- amorphous WO3 with 4.1 OH/nm² (model of the native oxide on W), reaction O-H* + HfCl4 → O-HfCl3* + HCl at a full inhibitor layer of 3-hexyne (bound by hexyne + H* → C6H11*; 2.7 per nm²), less one molecule per cell,, supercell area 1.46 nm², p_gas = 10 Pa: transition-state theory on HSE06-D3(BJ)//r²SCAN+rVV10 (remark: not checked against measurements; one patch of a glass that a learned potential made; with estimated vibrations) log10 of the net rate per site in s⁻¹ at 150 °C, ignoring competing reactions 3.5, log10 of the net rate per site in s⁻¹ at 250 °C, ignoring competing reactions 3.0, log10 of the net rate per site in s⁻¹ at 350 °C, ignoring competing reactions 2.6